[r²SCAN+rVV10] amorphous SiO2 with 4.1 OH per nm², reaction OH* + PhSH → SPh* + H2O (PhSH = benzenethiol), 1.45 nm² cell (remark: one patch of a glass that a learned potential made; the slab has a lower form): dTS(H–O) of the bond formed in the reaction = 1.03 Å, dTS(Si–S) of the bond formed in the reaction = 2.59 Å, dTS(S–H) of the bond cleaved in the reaction = 1.93 Å, dTS(Si–O) of the bond cleaved in the reaction = 1.78 Å, lower bound for the imaginary normal-mode frequency of the first-order saddle point = 200 cm^-1, zero-point energy of the transition state less that of the separated reactants = 0.06 eV